At the DFT-PBEsol level, BaSr3S4 (P63/mmc) shows an energy of mixing from BaS and SrS in the P63/mmc structure of 20.01 meV/atom.
At the DFT-PBEsol level, ordered Ba0.875Sr0.125S (P-6m2) shows an energy of mixing from BaS and SrS in the P63/mmc structure of 6.352 meV/atom.